When a Ga atom (with a share of the trapped electrons; neighbours O at 1.86, 1.87 and 1.91 Å; nearest metal Zn at 2.70 Å; 1.61 Å from the defect) at an O vacancy (charge 0; the missing O was bonded to 2 Ga and 1 Zn; nearest metals Zn at 1.6 Å, Ga at 1.6 Å, Ga at 1.6 Å, Ga at 3.1 Å and Ga at 3.3 Å) in amorphous In-Ga-Zn-O (In:Ga:Zn = 1:2:1) is calculated with r²SCAN (remark: a learned potential made the glass), the s-electron gain inside the atomic sphere vs. the same atom with no defect is 0.06.
When the gas-phase abstraction Ni(tmeda)Cl2 + OH → Ni(CH3N(CH3)CH2CHN(CH3)CH3)Cl2 + H2O (tmeda: tetramethylethylenediamine) is calculated with r2SCAN-D4//ωB97X-D3(BJ) (remark: the same calculation in ωB97M-V missed its lab check on transition metals' reaction enthalpies; spin-contaminated), the ΔH_r(T = 298 K) is -150.7 kJ mol⁻¹.
We ran PBEsol on the step along [011] on the (100) surface of N1 Ti1 (space group Fm-3m, no. 225) (unreconstructed monolayer-high step on vicinal (9 -1 1) with 13.4 Å wide terraces, second most favorable edge termination in PBEsol at the midpoint of the chemical potential range, 3-fold Ti as its least coordinated atom, N-deficient by 0.5 atoms per step repeat compared with bulk plus terraces) (remark: the same calculation in r2SCAN+rVV10 missed its lab check) and found that its ledge energy per edge period with μ at the mean of its pure-element bounds is 1346 meV, its step formation energy β per unit length (chemical potentials halfway between the elemental limits) is 451.9 meV/Å, its step energy per repeat unit under Ti-rich conditions (Δμ_Ti = 0 relative to elemental Ti) is 374 meV and its step energy per repeat unit under N-rich conditions (Δμ_N = 0 relative to elemental N) is 2317 meV.
We ran LDA on the Ruddlesden-Popper phase Sr₃Ti₂O₇ ((001) film at +3% biaxial strain, space group Cmc21, the ideal Ruddlesden-Popper cell's axes a ≤ b) (remark: not checked against measurements) and found that its average polar displacement of Ti along a is 0.104 Å, its polar displacement parallel to b averaged over titanium sites is 0.104 Å and its average polar displacement of Ti along c is 0.000 Å.
When the gas-phase dissociative ionization e⁻ + HMe-amd → CH3NHC(CH3)NCH2⁺ + H + 2 e⁻ (parent molecule: N,N'-dimethylacetamidine) is calculated with CCSD(T)//ωB97X-D3(BJ), the E_th (thermochemical, 0 K) is 9.34 eV.
When MoO2Cl2 adsorbed on a full inhibitor layer of benzotriazole (bound by benzotriazole → C6H5N3*; 2.0 per nm²) on bare Mo(110) (1.54 nm² cell) is calculated with transition-state theory on r2SCAN+rVV10 (remark: not checked against measurements; with estimated vibrations), the Arrhenius activation energy of molecular desorption at 400 °C is 3.10 eV, the base-10 logarithm of the Arrhenius A factor for non-dissociative desorption in s⁻¹ at 400 °C is 18.2, the log10 of the molecular desorption rate constant in s⁻¹ at 250 °C is -11.7, the log10 of the molecular desorption rate constant in s⁻¹ at 400 °C is -5.0 and the log10 of the molecular desorption rate constant in s⁻¹ at 550 °C is -0.8.
When an ordered alloy with In on 1 of 6 Ga sites in Ga1 N1 (space group P6₃mc, no. 186) (wurtzite-type, uncharged Ga₅InN₆ cell in space group P31m, [0001] tensile loading with all other stresses relaxed to zero) is calculated with PBEsol (remark: not checked against measurements; earlier instabilities weren't tested), the ideal strength in tension (first peak of the true stress vs. strain curve) is 30.3 GPa, the ε_eng at peak tensile stress is 13.8 % and the change in ideal tensile strength relative to the pure host is -9.8 %.
We ran ωB97X-D3(BJ) on gaseous Si5H12⁻ (doublet, anion of: neopentasilane) and found that its Hirshfeld charge at the Si center is -0.18 e, its least positive Hirshfeld charge on one silyl ligand is -0.26 e, its most positive Hirshfeld charge on one silyl ligand is -0.16 e, its Hirshfeld spin population on the central Si atom is 0.32, its lowest Hirshfeld spin population on one silyl ligand is 0.03 and its highest Hirshfeld spin population on one silyl ligand is 0.30.
We ran transition-state theory on HSE06-D3(BJ)//r2SCAN+rVV10 on the reaction O-[C3H9Si]* + Ru(EtCp)2 → O-Ru(EtCp)* + [C3H9Si]EtCp (Ru(EtCp)2 = bis(ethylcyclopentadienyl)ruthenium) at a full inhibitor layer of (dimethylamino)trimethylsilane (bound by SiMe3(NMe2) + H* → SiC3H9* + C2H7N; 3.4 per nm²) on amorphous TiO₂ with 4.1 OH per 100 Å² of surface (1.46 nm² surface unit cell, gas-phase pressure of 10 Pa) (remark: not checked against measurements; one patch of a glass that a learned potential made; with estimated vibrations) and found that its activation energy from the local Arrhenius slope for gaseous product desorption at 250 °C is 0.83 eV and its log10(k_des/s⁻¹) of the gaseous product at 250 °C is 10.1.
We ran rev-vdW-DF2//r2SCAN+rVV10 on the reaction HfCp(NMe2)3 → Hf(C5H5)(NMe2)2* + NMe2* (HfCp(NMe2)3 = (cyclopentadienyl)tris(dimethylamido)hafnium) at a full inhibitor layer of diethyl sulfide (bound by Et2S → C2H5S* + C2H5*; 2.5 per nm²) on bare Ru(0001) (1.57 nm² cell) (remark: not checked against measurements; the inhibitors move aside, over an unknown barrier) and found that its ΔE, separated reactants → adsorbed products is 1.58 eV.
We ran ωB97M-V//r2SCAN+rVV10 on the reaction O-H* + MoO2Cl2 → O-MoO2Cl* + HCl at a full inhibitor layer of (dimethylamino)trimethylsilane (bound by SiMe3(NMe2) + H* → SiC3H9* + C2H7N; 2.5 per nm²), less one molecule per cell, on α-cristobalite SiO₂(101) slab terminated by single silanols at a coverage of 4.9 nm⁻² (1.63 nm² periodic slab model) (remark: not checked against measurements) and found that its transition-state energy relative to the separated reactants is 0.21 eV, its activation energy E_a referenced to the adsorbed state is 0.94 eV, its ΔE, separated reactants → adsorbed products is -0.28 eV and its reaction energy from the separated reactants to the separated products is -0.10 eV.
When a nitrogen interstitial defect in zinc-blende AlP (space group F-43m, no. 216) is calculated with G0W0 from r2SCAN + r2SCAN relaxation energies (remark: a lower state may be missing; not converged with the cell's size; not checked against measurements), the (1+/0) donor level above the valence band is 0.65 eV and the acceptor ionization energy (0/1-) is 1.81 eV.